Calculated properties

AbA-BcB-AbA-stacked 3-layer MoS2, stacking listed bottom to top, anions in uppercase | rev-vdW-DF2 with spin-orbit coupling (remark: not checked against measurements) | layer 2 contribution to the CBM (layers counted from the bottom): 39 % | layer 3 contribution to the CBM (layers counted from the bottom): 31 %
Hf substituting for one Ir atom at a depth of 2.3 Å in Al/Ir-terminated IrAl(110) | rev-vdW-DF2 | height of the hafnium atom over the uppermost atoms of the pristine surface: -1.90 angstrom | Δr(Hf) relative to the lattice site: 0.44 angstrom | nearest-neighbor Hf–Ir distance: 2.60 angstrom | nearest-neighbor Hf–Al distance: 2.79 angstrom | AIM atomic charge q_Hf: 1.34 e | maximum host-atom displacement: 0.49 angstrom
gaseous tetrakis(isocyanato)silane (Si(NCO)4), N atom (bonded to C and Si; one of 4 alike), isolated, in vacuum | HSE06 ΔSCF on r2SCAN+rVV10 geometries | N 1s XPS binding energy on the vacuum scale with single-line experimental calibration: 406.07 eV | EB(N 1s) − EB(N 1s of N bonded to 3 H in gas-phase NH3): 0.55 eV
initially bare amorphous HfO2, after adsorbing 7.5 HF per nm², removal of one surface atom as HfF4(g), 1.20 nm² cell | rev-vdW-DF2//r2SCAN+rVV10 (remark: not checked against measurements; a rebuilt layer, which a real surface needn't reach; an upper bound; one patch of a glass that a learned potential made) | E_removal (easiest site found, any ligands from the surface): 3.23 eV
gaseous IrS⁻, triplet, anion of: iridium monosulfide | ωB97M-V//ωB97X-D3(BJ) (remark: the singlet is spin-contaminated, so the true gap is probably about twice this) | ΔE_elec(singlet − triplet): 0.27 eV
gaseous SnH(NH2)3, name: triamidohydridotin | CCSD(T)//ωB97X-D3(BJ) (remark: not checked against measurements) | IE_v: 9.15 eV | adiabatic ionisation potential (AIP): 8.51 eV
Er-substituted polar orthorhombic ZrO2 with Er on 6.25% of cation sites and 1.56% of the O sites vacant to compensate it, no applied stress, one SQS realization with cell contents Zr30Er2O63 | HSE06 hybrid DFT (remark: not checked against measurements) | cell length a: 5.278 angstrom | b: 5.073 angstrom | unit-cell dimension along the c axis: 5.110 angstrom
amorphous oxide with a metal composition of In:Ga:Zn = 1:1:4, O atom (bonded to 1 In and 3 Zn; 3.62 Å from the defect) at interstitial H (charge -1; as a hydroxyl; nearest metals Zn at 2.4 Å, Zn at 2.4 Å, Ga at 3.1 Å, In at 3.4 Å and Ga at 3.4 Å) | r2SCAN meta-GGA (remark: such values missed their lab check; a learned potential made the glass; metals trap two of the electrons, and in HSE06 such forms are almost never as stable as charge +1) | ¹⁷O quadrupole coupling constant (C_Q): -2.33 MHz | asymmetry parameter η of the electric field gradient tensor: 0.82
Ag (silver) (Fm-3m), interstitial N atom at an intrinsic stacking fault (ISF) on (111) | PBEsol on rescaled r2SCAN geometries (VASP) (remark: not checked against measurements) | segregation energy at the lowest-energy site in the fault (negative = bound): -0.216 eV
tetragonal (P42/nmc) ZrO2 with La on 6.25% of the cation sites and V on 6.25% of the cation sites, stress-free, one quasi-random Zr28La2V2O64 cell | HSE06 hybrid DFT (remark: not checked against measurements; the tetragonal cell is distorted, and is tetragonal only on average) | mean electronic dielectric constant: 4.73
gaseous SiF3(O2CH), name: trifluoro(formato)silane | ωB97M-V without VV10//ωB97X-D3(BJ) | total dipole moment: 2.17 D
elementary step CHOH* + * → HCO* + H* on Mo(110) | harmonic transition-state theory on r2SCAN+rVV10//rev-vdW-DF2 (remark: the same calculation in rev-vdW-DF2 missed its lab check on barriers) | log10 of the forward rate coefficient in s⁻¹ at 200 °C: 8.0 | log10 of the forward rate coefficient in s⁻¹ at 300 °C: 9.0 | log10 of the forward rate coefficient in s⁻¹ at 400 °C: 9.7 | log10 kb (s⁻¹ per site, unit coverages) at 300 °C: -5.7
β-Si3N4(0001) with 6.0 NH2 and 6.0 NH per nm², then modified (added HCl: 2.7 per nm²), recoil ejection of NH4 from the surface, kick along the outward normal to the group NH4 as a whole, which has no covalent bonds to the surface and whose N lies 1.01 Å below the highest atom, 1.50 nm² cell at 0 K, one trajectory after a recoil of 5.961 eV | r2SCAN molecular dynamics | PE gain (t = 6.75 fs): 0.26 eV | PE gain (t = 13.7 fs): 0.86 eV | PE gain (t = 20.83 fs): 1.47 eV | PE gain (t = 28.29 fs): 2.00 eV | PE gain (t = 35.23 fs): 2.41 eV
Ca/Sn co-substituted wurtzite AlN with cation-site fractions of 4.17% Ca and 4.17% Sn, 0 GPa, Al44Ca2Sn2N48 quasirandom supercell, single configuration, one polar domain | DFT-LDA (remark: not checked against measurements) | 33 component of the piezoelectric stress tensor e: 1.68 C/m2 | 31 component of the piezoelectric stress tensor e: -0.67 C/m2 | 15 component of the piezoelectric stress tensor e: -0.39 C/m2 | thin-film piezoelectric stress constant e31,f (clamped): -1.24 C/m2
4H-SiC (P63mc), P on Si's site next to a vacancy of C, 4H polytype, charge +2, spin 1/2, on the quasi-cubic site of C and the quasi-cubic site of Si, about C3v symmetry, nucleus: Si with 4 C at 1.87 to 1.88 Å, 5.16 Å from the atom with the most spin | r2SCAN on HSE06 geometries (remark: the isotropic part lacks core polarization) | ²⁹Si Fermi contact term: -36.0 MHz | anisotropic ²⁹Si hyperfine constant b (A∥ = a + 2b): -0.48 MHz
amorphous In-Ga-Zn oxide (In:Ga:Zn = 10:1:1), Ga atom (neighbours O at 1.83, 1.85, 1.86 and 1.89 Å; nearest metal In at 3.21 Å), defect-free, quenched sample 3 | HSE06 ΔSCF on r2SCAN geometries (remark: not checked against measurements; a learned potential made the glass) | Ga 2p chemical shift in binding energy, referenced to the average of all Ga sites in the defect-free film: 0.08 eV
InGaZnO4 (IGZO) (P2/m), pair made of a zinc-on-gallium antisite defect and substitutional silicon on the gallium site, Ga and Zn ordered in rows, charge 0, C1 symmetry, local vibrational mode: the 3rd highest of 4, mostly of atoms other than the defect's Si | HSE06 at r2SCAN's lattice (remark: its lab check passed, but had no case like this) | mode frequency (harmonic): 815 cm-1
O interstitial in amorphous Ga-Zn-O (Ga:Zn = 5:1), defect charge -1, three O–Ga bonds of 1.90, 1.97 and 1.98 Å | r2SCAN meta-GGA (remark: a learned potential made the glass) | Bader charge of that O: -1.09 e
clean Si(001)-2×1 with one As atom just underneath the site, reaction SiH3CH3(g) → SiH2CH3* + H* (dissociative adsorption) at the two atoms of one dimer (bare Si and bare Si), slab model with a 2.36 nm² lateral cell | HSE06-D3(BJ)//r2SCAN+rVV10 (remark: r2SCAN+rVV10 missed its lab check on barriers; its electronic state is in doubt) | activation energy from the adsorbed state: 0.48 eV | saddle-point energy relative to the separated reactants: -0.22 eV | reverse barrier: 2.02 eV | overall energy barrier (largest rise from any state to a later one): 0.48 eV
S at the asymmetric 52.2° grain boundary (3 -4 0)/(2 -11 10) (Σ75) in fcc Cu, lowest-energy configuration from the search, coverage 8.34 nm⁻² | DFT (PBEsol) (remark: not checked against measurements; the solute changed the boundary's structure; a lower structure may exist) | Ē_seg per solute atom from the most stable bulk Cu site, negative if bound: -1.03 eV
atomic H adsorbed on Ni/Si-terminated NiSi(111) precovered with 2.6 H per nm², slab area 1.54 × 10⁻¹⁴ cm² per cell | RPBE//rev-vdW-DF2 (remark: the same calculation in rev-vdW-DF2 missed its lab check on clean surfaces; the layer rearranges into a higher form than its reference, and a lower one may exist; the clean surface's cell may differ in width) | change in adsorption energy relative to the clean surface (positive = weaker binding): 0.44 eV
HfZrO4 (HZO) (Pc), substitutional copper on the hafnium site, polar orthorhombic phase, Hf and Zr in alternate (001) planes, charge -1, spin 1, about C1 symmetry, nucleus: O with 1 Cu at 2.07 Å, 2 Zr at 2.14 to 2.28 Å and 1 Hf at 2.25 Å, 2.07 Å from the atom with the most spin | DD-PBE0 on HSE06 geometries | ¹⁷O isotropic hyperfine coupling constant: -22.3 MHz | oxygen-17 anisotropic hyperfine constant b, defined by A∥ = a + 2b: -10.8 MHz | quadrupolar coupling constant χ of oxygen-17: -2.77 MHz | spin density integrated over the atom's Voronoi cell: 0.125 electrons
amorphous TiO2 with 4.1 OH per nm², tricarbonyl(trimethylenemethane)ruthenium adsorbed on a full inhibitor layer of trimethoxy(propyl)silane (bound by Si(nPr)(OMe)3 + H* → SiC5H13O2* + CH4O; 2.0 per nm²), less one molecule per cell,, 1.46 nm² cell, gas at 10 Pa | transition-state theory on optB88-vdW//r2SCAN+rVV10 (remark: not checked against measurements; one patch of a glass that a learned potential made; with estimated vibrations) | lg θeq for molecular adsorption at 250 °C, with no reactions considered: -4.5
amorphous In-Ga-Zn oxide (In:Ga:Zn = 2:1:2), O atom (neighbours Ga at 1.80 Å (which has 4 O), In at 2.11 Å (5 O), In at 2.17 Å (5 O); 1.6 Å from the defect) at an O vacancy (charge +2; the missing O was bonded to 2 In, 1 Ga and 1 Zn; nearest metals Zn at 2.0 Å, Ga at 2.4 Å, In at 2.4 Å, In at 2.4 Å and Zn at 3.2 Å) | r2SCAN meta-GGA (remark: not checked against measurements; a learned potential made the glass; includes a lasting rearrangement of the glass; without the cell's charged background, about 0.2 eV higher per unit of positive charge; with the core hole its sign may differ) | O 1s XPS binding energy shift (initial-state approximation) referenced to the mean of all O sites in the defect-free film: 0.67 eV | O 1s BE shift (initial state only, same atom, defective minus pristine): 0.98 eV